DFT results

O vacancy with Mg in place of Hf beside it near the interface of amorphous HfO2 on amorphous In2O3, 0.0 Å into the a-HfO2 from interface 1 / HISS (remark: one site in one model; shallow levels aren't counted) / preferred charge state for a Fermi level at the valence band top of amorphous In2O3 2 e / stable charge q with the Fermi energy at the amorphous In2O3 conduction-band edge 0.00 e